Computed values

compound  symmetry  case  functional  remark  conduction-band effective mass [m₀]
GaTe  -  sheet, on the lattice of GaSe  PW91  -  0.27
monoclinic SnGe2C3  No. 8  -  revPBE  doubtful  0.32